DFT results

Calculations on Sc₅HfN₆ (space group C2/m) with r2SCAN yield a density of 5.93 g/cm³, an energy above competing phases of -9 meV/atom, a cohesive energy of 6.80 eV/atom and a states at Fermi level of 0.12 per eV per atom.